- surface reaction MoO2Cl2_ads → MoOCl2_ads + O_ads on single-crystal Mo(321): optB88-vdW//rev-vdW-DF2 (remark: this method puts whole depositions too far uphill) ΔE_rxn (species adsorbed separately) -0.35 eV
- the reaction CCHCHCHC(C)CHC* + O* → CCHC(C)CHCHCC* + OH* on Ru(0001): RPBE//rev-vdW-DF2 (remark: not checked against measurements) ΔE_rxn (species adsorbed separately) 1.26 eV